At the GGA-PBEsol level, Al4CdAs4S [R3m, #160] (+1% biaxial strain in (10-10), no Poisson relaxation) (remark: doubtful) shows an ε∞ (isotropic average) of 9.008 and a n_avg (long-wavelength limit, mean over directions) of 3.001.
According to GGA-PBEsol, Ag2BaSiS3Se [Cm, #8] (remark: doubtful) has an ε∞ (isotropic average) of 7.037 and a n_avg (long-wavelength limit, mean over directions) of 2.653.
According to GGA-PBEsol, the barium molybdenum oxide BaMoO4 [P2_1/m, #11] has an ε∞ (isotropic average) of 3.554 and a n_avg (long-wavelength limit, mean over directions) of 1.885.
At the AM05 level, SrO2 [Cmcm] (+1% biaxial strain in the (001) plane) shows an ε∞ (isotropic average) of 2.789 and a n_avg (long-wavelength limit, mean over directions) of 1.670.
According to r2SCAN meta-GGA, Zn2Mg2STe3 [Pmm2, #25] has an ε∞ (isotropic average) of 5.971 and a n_avg (long-wavelength limit, mean over directions) of 2.444.
At the r2SCAN meta-GGA level, CaBa3H4N4 [I4mm, #107] shows an ε∞ (isotropic average) of 4.505 and a n_avg (long-wavelength limit, mean over directions) of 2.123.
At the r2SCAN meta-GGA level, Au4Se4Br3F [P1] (remark: doubtful) shows an ε∞ (isotropic average) of 7.565 and a n_avg (long-wavelength limit, mean over directions) of 2.750.
At the GGA-PBEsol level, SbScO3 [R3m, #160] shows an ε∞ (isotropic average) of 4.862, a n_avg (long-wavelength limit, mean over directions) of 2.205 and an optical birefringence (extraordinary minus ordinary) of -0.128.
According to AK13, the potassium indium chloride KInCl3 [R3, #146] (+1% biaxial strain in (0001), no Poisson relaxation) has an ε∞ (isotropic average) of 2.673 and a n_avg (long-wavelength limit, mean over directions) of 1.635.
At the r2SCAN meta-GGA level, HfGeO4 [I-4m2] shows an ε∞ (isotropic average) of 3.921, a n_avg (long-wavelength limit, mean over directions) of 1.980 and an optical birefringence (extraordinary minus ordinary) of 0.015.
According to GGA-PBEsol, Al3GaBP5 [R3m, #160] (+1% equibiaxial strain in (0001)) (remark: doubtful) has an ε∞ (isotropic average) of 9.527 and a n_avg (long-wavelength limit, mean over directions) of 3.087.
At the r2SCAN+D4 level, BiSb3O8 [C2, #5] (+2% equibiaxial strain in (001)) shows an ε∞ (isotropic average) of 4.909 and a n_avg (long-wavelength limit, mean over directions) of 2.216.
According to GGA-PBEsol, Mg2SnGeAs4 [I-4] (remark: doubtful) has an ε∞ (isotropic average) of 12.41 and a n_avg (long-wavelength limit, mean over directions) of 3.523.
At the r2SCAN+D3(BJ) level, Mg2In2O5 [R3m] (+3% uniaxial strain along [0001], other dimensions held) shows an ε∞ (isotropic average) of 3.688, a n_avg (long-wavelength limit, mean over directions) of 1.920 and an optical birefringence (extraordinary minus ordinary) of -0.053.
At the r2SCAN meta-GGA level, the strontium indium aluminum telluride SrInAlTe4 [P4/nbm, #125] shows an ε∞ (isotropic average) of 7.256 and a n_avg (long-wavelength limit, mean over directions) of 2.694.
At the r2SCAN meta-GGA level, CsHSe [P-1] shows an ε∞ (isotropic average) of 2.847 and a n_avg (long-wavelength limit, mean over directions) of 1.687.
According to r2SCAN+D3(BJ)-ATM, the silver cadmium aluminum telluride AgCd2AlTe4 [I-42m, #121] (at 1.5 gigapascals) has an ε∞ (isotropic average) of 7.517 and a n_avg (long-wavelength limit, mean over directions) of 2.742.
At the GGA-PBEsol level, CuLiNaPS4 [I-4, #82] shows an ε∞ (isotropic average) of 5.708 and a n_avg (long-wavelength limit, mean over directions) of 2.389.
At the GGA-PBEsol level, the cadmium magnesium zinc telluride CdMgZnTe3 [Cm, #8] shows an ε∞ (isotropic average) of 7.625 and a n_avg (long-wavelength limit, mean over directions) of 2.761.
At the GGA-PBEsol level, BeCd4SSe4 [Imm2] (remark: doubtful) shows an ε∞ (isotropic average) of 7.403, an average lattice thermal conductivity at 300 K of 3.420 W/mK, an isotopically pure lattice thermal conductivity κ_pure at 300 K, averaged over x, y and z of 3.473 W/mK and a n_avg (long-wavelength limit, mean over directions) of 2.721.
At the r2SCAN meta-GGA level, Cs2GeCl2Br2 [I4/mmm, #139] (remark: doubtful: two programs disagree under PBEsol) shows an ε∞ (isotropic average) of 3.873 and a n_avg (long-wavelength limit, mean over directions) of 1.968.
According to r2SCAN+D3(BJ), TiGeO4 [I-4m2, #119] (-1.2% equibiaxial strain in (110)) has an ε∞ (isotropic average) of 4.848 and a n_avg (long-wavelength limit, mean over directions) of 2.202.
At the GGA-PBEsol level, Sr3Sc2O5Se [P4/mmm] shows an ε∞ (isotropic average) of 4.851 and a n_avg (long-wavelength limit, mean over directions) of 2.203.
At the GGA-PBEsol level, the lead oxide Pb2O3 [R-3, #148] shows an ε∞ (isotropic average) of 7.039 and a n_avg (long-wavelength limit, mean over directions) of 2.653.
According to GGA-PBEsol, RbSe3Br [R3m, #160] (remark: doubtful) has an ε∞ (isotropic average) of 5.503 and a n_avg (long-wavelength limit, mean over directions) of 2.346.
According to GGA-PBEsol, ZnMg3Si2S8 [R-3m, #166] (remark: doubtful) has an ε∞ (isotropic average) of 6.763 and a n_avg (long-wavelength limit, mean over directions) of 2.600.
According to r2SCAN meta-GGA, the thallium barium tin telluride Tl2BaSn2Te4 [C2/m, #12] (-1.5% strain applied along the [010] axis) (remark: doubtful) has an ε∞ (isotropic average) of 12.32 and a n_avg (long-wavelength limit, mean over directions) of 3.510.
At the PBEsol+D3(BJ) level, CaSrRbO6I [R3, #146] shows an ε∞ (isotropic average) of 3.222, a n_avg (long-wavelength limit, mean over directions) of 1.795 and an optical birefringence (extraordinary minus ordinary) of 0.029.
According to r2SCAN+D3(BJ)-ATM, the magnesium scandium oxide Mg3Sc2O6 [R3m, #160] has an ε∞ (isotropic average) of 3.408, a n_avg (long-wavelength limit, mean over directions) of 1.846 and an optical birefringence (extraordinary minus ordinary) of -0.062.
According to r2SCAN+D3(BJ)-ATM, the cesium potassium gold antimonide CsK3Au2Sb2 [Pm, #6] (using the CsK3Au2As2 cell parameters) (remark: doubtful) has an ε∞ (isotropic average) of 7.253 and a n_avg (long-wavelength limit, mean over directions) of 2.693.
Experiment gives CsICl2 (R-3m) a refractive index of 2.15 (at 589 nm, along c). According to DFT-LDA, CsICl2 [P63/mmc] has an ε∞ (isotropic average) of 2.465, a n_avg (long-wavelength limit, mean over directions) of 1.570 and an optical birefringence (extraordinary minus ordinary) of 0.383.
At the r2SCAN+D3(BJ)-ATM level, VY2AsO8 [I-4m2, #119] shows an ε∞ (isotropic average) of 3.652, a n_avg (long-wavelength limit, mean over directions) of 1.911 and an optical birefringence (extraordinary minus ordinary) of 0.158.